crystal	system	functional	remark	result
clean (110) surface of tungsten	reaction APTES → C9H22NO3Si* + H* (by C-H scission; APTES = (3-aminopropyl)triethoxysilane), lateral cell area 1.13 nm², under 10 Pa of gas	transition-state theory on optB88-vdW//r2SCAN+rVV10	r2SCAN+rVV10 missed its lab check on sticking probabilities; with estimated vibrations	Arrhenius activation energy of the reaction from the adsorbed state (250 °C) 0.39 eV; log10 of the rate constant of the reaction from the adsorbed state in s⁻¹ (250 °C) 9.0; log10 of the reverse rate constant in s⁻¹ (250 °C) 3.4; log10 of the reaction probability per collision (250 °C) 0.0
amorphous TiO2 with 4.1 OH per nm²	reaction O-H* + HfCl4 → O-HfCl3* + HCl at a full inhibitor layer of trimethoxy(propyl)silane (bound by Si(nPr)(OMe)3 + H* → SiC5H13O2* + CH4O; 2.0 per nm²), 1.46 nm² cell, gas at 10 Pa	transition-state theory on ωB97M-V//r2SCAN+rVV10	not checked against measurements; from a constrained structure, not a true saddle; one patch of a glass that a learned potential made; the rate leaves out the wait in a deeper state, so may be far too fast; the top may be a constrained point on the way into the layer; with estimated vibrations	Arrhenius activation energy of the reaction from the adsorbed state (250 °C) 1.04 eV; log10 of the rate constant of the reaction from the adsorbed state in s⁻¹ (250 °C) 3.5; log10 of the reaction probability per collision (250 °C) -0.2
amorphous SiO2 surface bearing 4.1 OH groups per nm²	reaction O-H* + AlMe3 → O-AlMe2* + CH4 (AlMe3 = trimethylaluminium) at a full inhibitor layer of acetic acid (bound by AcOH + OH* → C2H3O2* + H2O; 3.4 per nm²), lateral cell area 1.45 nm², under 10 Pa of gas	transition-state theory on rev-vdW-DF2//r2SCAN+rVV10	not checked against measurements; one patch of a glass that a learned potential made; the slab has a lower form; with estimated vibrations	Arrhenius activation energy of the reaction from the adsorbed state (250 °C) 1.02 eV; log10 of the rate constant of the reaction from the adsorbed state in s⁻¹ (250 °C) 3.3; log10 of the reverse rate constant in s⁻¹ (250 °C) -11.9; Arrhenius activation energy of desorption of the gaseous product (250 °C) 0.05 eV; log10 of the rate constant of desorption of the gaseous product in s⁻¹ (250 °C) 12.4; log10 of the reaction probability per collision (250 °C) -5.7
amorphous Si3N4 surface with 4.3 NH2 nm⁻² and 4.3 NH nm⁻²	reaction N-H* + Hf(NMe2)4 → N-Hf(NMe2)3* + HNMe2 (Hf(NMe2)4 = tetrakis(dimethylamido)hafnium) at a full inhibitor layer of benzotriazole (bound by benzotriazole + NH2* → C6H4N3* + NH3; 3.4 per nm²), less one molecule per cell,, lateral cell area 1.16 nm², under 10 Pa of gas	transition-state theory on HSE06-D3(BJ)//r2SCAN+rVV10	not checked against measurements; its edge-sharing tetrahedra may be unusually reactive; one patch of a glass that a learned potential made; the slab has a lower form; with estimated vibrations	Arrhenius activation energy of the reaction from the adsorbed state (250 °C) 1.63 eV; log10 of the rate constant of the reaction from the adsorbed state in s⁻¹ (250 °C) -7.2; log10 of the reverse rate constant in s⁻¹ (250 °C) 11.3; log10 of the reaction probability per collision (250 °C) -16.8
silicon (100) surface, 2×1 dimer reconstruction, with one hydrogen atom on each dimer atom	reaction H2 → H* + H* (opening one of the surface's Si-Si bonds), lateral cell area 1.18 nm², under 10 Pa of gas	transition-state theory on r2SCAN+rVV10	this method missed its lab check on barriers	Arrhenius activation energy of the reaction from the adsorbed state (250 °C) 2.50 eV; log10 of the prefactor of the reaction from the adsorbed state in s⁻¹ (250 °C) 10.6; log10 of the rate constant of the reaction from the adsorbed state in s⁻¹ (250 °C) -13.5; log10 of the reverse rate constant in s⁻¹ (250 °C) -12.5; log10 of the reaction probability per collision (250 °C) -26.3
clean (0001) surface of ruthenium	reaction [C4H9S]* + AlCl3 → Cl* + [C4H9S]AlCl2* at a full inhibitor layer of butanethiol (bound by BuSH → C4H9S* + ½ H2; 5.7 per nm²), less one molecule per cell,, lateral cell area 1.57 nm², under 10 Pa of gas	transition-state theory on optB88-vdW//r2SCAN+rVV10	not checked against measurements; a higher saddle may lie on the way; an unconfirmed saddle; with estimated vibrations	Arrhenius activation energy of the reaction from the adsorbed state (250 °C) 0.68 eV; log10 of the rate constant of the reaction from the adsorbed state in s⁻¹ (250 °C) 6.5; log10 of the reverse rate constant in s⁻¹ (250 °C) 12.7; log10 of the forward rate per site in s⁻¹, ignoring the reverse reaction (250 °C) 4.3
bare TiN(100) slab	reaction MoO2Cl2 → MoO2Cl* + Cl* at a full inhibitor layer of diethyl sulfide (bound by Et2S → C2H5S* + C2H5*; 2.2 per nm²), less one molecule per cell,, lateral cell area 1.78 nm², under 10 Pa of gas	transition-state theory on r2SCAN+rVV10	not checked against measurements; from a constrained structure, not a true saddle; with estimated vibrations	Arrhenius activation energy of the reaction from the adsorbed state (400 °C) 1.30 eV; log10 of the prefactor of the reaction from the adsorbed state in s⁻¹ (400 °C) 13.2; log10 of the rate constant of the reaction from the adsorbed state in s⁻¹ (400 °C) 3.5; log10 of the reverse rate constant in s⁻¹ (400 °C) 7.5; log10 of the forward rate per site in s⁻¹, ignoring the reverse reaction (400 °C) 3.4
clean (110) surface of molybdenum	reaction Mo(CO)6 → Mo(CO)5* + CO* at a full inhibitor layer of butanethiol (bound by BuSH → C4H9S* + ½ H2; 5.9 per nm²), lateral cell area 1.54 nm², under 10 Pa of gas	transition-state theory on optB88-vdW//r2SCAN+rVV10	not checked against measurements; a higher saddle may lie on the way; from a constrained structure, not a true saddle; the inhibitors move aside, over an unknown barrier; the top may be a constrained point on the way into the layer; with estimated vibrations	Arrhenius activation energy of the reaction from the adsorbed state (250 °C) 2.36 eV; log10 of the rate constant of the reaction from the adsorbed state in s⁻¹ (250 °C) -12.4; log10 of the reaction probability per collision (250 °C) -25.1